Calculated properties

* monoclinic HfO2 (P21/c), Si on Hf's site next to Ta on Hf's site, charge 0, spin 1/2, about C1 symmetry, nucleus: O with 3 Hf at 2.06 to 2.14 Å, 2.72 Å from the atom with the most spin: PBEsol on HSE06 geometries a_iso(¹⁷O) -30.3 MHz, ¹⁷O anisotropic hfi parameter (A∥ − a)/2 -3.07 MHz, quadrupolar coupling constant χ of oxygen-17 -0.99 MHz, atomic spin population (Voronoi partitioning) 0.039 electrons
* alpha-Al2O3 (R-3c), Ru on Al's site, charge 0, spin 1/2, about C3 symmetry, nucleus: O with 3 Al at 1.85 to 2.02 Å and 1 Ru at 2.03 Å, 2.03 Å from the atom with the most spin, mean of 3 alike: DD-PBE0 on HSE06 geometries a_iso(¹⁷O) -0.61 MHz, ¹⁷O anisotropic hfi parameter (A∥ − a)/2 -3.91 MHz, quadrupolar coupling constant χ of oxygen-17 2.95 MHz, atomic spin population (Voronoi partitioning) 0.019 electrons